Within transition-state theory on HSE06-D3(BJ)//r2SCAN+rVV10, the reaction Mg-O-H* + SiH3(NiPr2) → Mg-O-SiH3* + HNiPr2 (next cycle's ligand exchange; following O-H* + MgCp2 → O-Mg(C5H5)* + CpH and then O-Mg(C5H5)* + H2O → O-Mg(OH)* + CpH; the grafted Mg is bonded to two O and one OH of the surface) on α-cristobalite SiO2(101) with 4.9 single silanols per nm² (1.63 nm² cell) (remark: r2SCAN+rVV10 missed its lab check on barriers; a higher saddle may lie on the way; the reference surface relaxed to a lower form; the starting fragment isn't quite the equation's; the surface rearranged as it relaxed) is found to have a log10 of the rate constant of crossing the barrier in s⁻¹ (from the adsorbed state, 100 °C) of 4.0, a log10 of the rate constant of crossing the barrier in s⁻¹ (from the adsorbed state, 200 °C) of 5.7, a log10 of the rate constant of crossing the barrier in s⁻¹ (from the adsorbed state, 300 °C) of 6.8 and a log10 of the rate constant of crossing the barrier in s⁻¹ (from the adsorbed state, 400 °C) of 7.6. The etch step (*Ge)3Ge(OH) + H2O(g) + NH3(g) → (*Ge)2Ge(OH)2 + *GeH + NH3(g) (H2O breaking the Ge-Ge back bond, with NH3 as the proton's relay) on H-terminated Ge(111) (one H per surface Ge atom) (1.25 nm² cell) was studied in transition-state theory on HSE06-D3(BJ)//r2SCAN+rVV10 (remark: r2SCAN+rVV10 missed its lab check on barriers), where its log10 of the rate constant of crossing the barrier in s⁻¹ (from the adsorbed state, 25 °C) equals -31.5, its log10 of the rate constant of crossing the barrier in s⁻¹ (from the adsorbed state, 250 °C) equals -13.2 and its log10 of the rate constant of crossing the barrier in s⁻¹ (from the adsorbed state, 600 °C) equals -3.4. Within transition-state theory on r2SCAN+rVV10, the etch step (*N)SiF3 + Cl(g) → *N• + SiClF3(g) (Cl• breaking the last Si-N back bond, from the Si side; once the site has reacted with 2 HF) on amorphous Si3N4 with 4.3 F and 4.3 NH per nm² (at a site where one Si atom starts bonded to F at 1.57, F at 1.58, F at 1.58, N at 1.67 Å, 1.16 nm² cell) (remark: this method missed its lab check on barriers; a higher saddle may lie on the way; its edge-sharing tetrahedra may be unusually reactive; one patch of a glass that a learned potential made; one site of one small amorphous model; semilocal DFT tends to lower or remove radicals' barriers; the products lie above the transition state; the surface is metastable, as it has a lower form) is found to have a log10 of the rate constant of crossing the barrier in s⁻¹ (from the adsorbed state, 25 °C) of -5.7, a log10 of the rate constant of crossing the barrier in s⁻¹ (from the adsorbed state, 250 °C) of 2.2 and a log10 of the rate constant of crossing the barrier in s⁻¹ (from the adsorbed state, 600 °C) of 6.4.